DFT results

CaHfSe3 (#2) by PET-MAD-S 1.6 (machine-learned potential) -> VRH shear modulus G 19.04 GPa, VRH Young's modulus 47.99 GPa, ν (Hill average) 0.260, longitudinal sound velocity v_l (polycrystalline) 3.233 km s⁻¹, polycrystalline transverse sound velocity 1.841 km s⁻¹, Θ_D (elastic) 203.2 K
scheelite-type LuVO4 (I41/a), -2.4% biaxial strain in the (110) plane by SevenNet-0 (machine-learned potential) -> ΔE vs. the undeformed cell 8.055 meV per atom, average of the two in-plane principal stresses (tension taken as positive) -4.484 GPa
Ca3AuN (Pm-3m), -1.2% uniaxial strain along [001] by DFT (r2SCAN) -> calculated bandgap 0.00 eV
ZrTaC (#160) by hybrid DFT (HSE06) -> E_form -0.65 eV atom⁻¹
YCu5As (P4/mmm) by LDA (VWN) -> DOS near E_F (about ±0.2 eV) 0.440 states/eV per atom
Ca2AgAu3In2 (P-4m2) by hybrid DFT (HSE06) -> DOS near E_F (about ±0.4 eV) 0.327 states/eV per atom, mixing energy relative to CaAg2In and CaAu2In in the Fm-3m structure -4.267 meV per atom
CaTi2Se5 (#5) by MACE-MPA-0 (machine-learned potential) (remark: doubtful: it relaxed to a cell whose proportions differ from the given one's by over 8%) -> lowest optical phonon frequency at Γ (imaginary shown as negative) -45.71 cm-1
MgCdSi2P4 (I-4), -2.4% biaxial strain in the (001) plane by hybrid DFT (HSE06) -> calculated direct gap E_g,dir 2.367 eV, ΔE vs. the undeformed cell 8.055 meV per atom, average of the two in-plane principal stresses (tension taken as positive) -2.628 GPa
TiNb2Si2C5 (#156) by r²SCAN+D3(BJ)-ATM -> volume per atom 12.3 A^3/atom
Sr2PdSn3 (#8) by DFT (r2SCAN) -> total EPC strength λ 0.312, mean free path of electrons at 300 K 8.143 nm
CdHgS2 (#8) by hybrid DFT (HSE06) -> calculated direct gap E_g,dir 1.180 eV
LaIrRh (#74) by DFT (LDA) -> E_form -0.71 eV atom⁻¹